Computed values

| Formula | Symmetry | Method | Calculated Eg [eV] |
|---|---|---|---|
| Hf4Mo | R-3m | HSE06 | 0.00 |